Simulation summary

Task: estimate the transition-state theory on HSE06-D3(BJ)//r²SCAN+rVV10 result for the reaction O-H* + VO(OiPr)3 → O-VO(OiPr)2* + iPrOH (first ligand exchange) on hydroxylated (101) surface of α-cristobalite SiO2, 4.9 OH nm⁻², all single silanols (1.63 nm² slab cell) (remark: r2SCAN+rVV10 missed its lab check on barriers).
Answer: base-10 logarithm of the rate constant (s⁻¹) at 100 °C, with the adsorbed state as the initial state 2.2, base-10 logarithm of the rate constant (s⁻¹) at 200 °C, with the adsorbed state as the initial state 4.3, base-10 logarithm of the rate constant (s⁻¹) at 300 °C, with the adsorbed state as the initial state 5.7 and base-10 logarithm of the rate constant (s⁻¹) at 400 °C, with the adsorbed state as the initial state 6.6

Task: estimate the transition-state theory on HSE06-D3(BJ)//r²SCAN+rVV10 result for the reaction Si2Cl6(g) → Si2Cl5* + Cl* (dissociative adsorption) at the two atoms of one dimer (bare Si and bare Si) on otherwise H-covered Si(001)-2×1 (2.36 nm² cell) (remark: r2SCAN+rVV10 missed its lab check on barriers).
Answer: log_10 k(800 °C) for barrier crossing by the adsorbed reactant (k in s⁻¹) 11.0 and log_10 k(1000 °C) for barrier crossing by the adsorbed reactant (k in s⁻¹) 11.1

Task: estimate the transition-state theory on rev-vdW-DF2//r²SCAN+rVV10 result for the reaction C2H2(g) → C2H2* (addition to dangling bonds; one C atom bonds to each site) at neighbouring atoms of two dimers in one row (bare Ge and bare Ge) on bare Si(001)-2×1 surface (2.36 nm² slab cell) (remark: r2SCAN+rVV10 missed its lab check on barriers; a state with two lone dangling bonds may have a lower, spin-polarized form).
Answer: base-10 logarithm of the rate constant (s⁻¹) at 800 °C, with the adsorbed state as the initial state 11.1 and base-10 logarithm of the rate constant (s⁻¹) at 1000 °C, with the adsorbed state as the initial state 11.2